Computed values

PBEsol gives the (110) Sc5GeTe4 surface in I4/m (12.9 Å thick layer) a WF of 3.36 eV.